First-principles data

Random substitution of ruthenium by arsenic in Ru (space group No. 194) (12.0 defects per 100 lattice sites) was studied in DFT-PBEsol, where its typical spacing from one arsenic atom to the closest other arsenic atom equals 2.93 Å, its typical nearest-neighbor distance from As to Ru equals 2.53 Å and its typical spacing from one ruthenium atom to the closest other ruthenium atom equals 2.60 Å.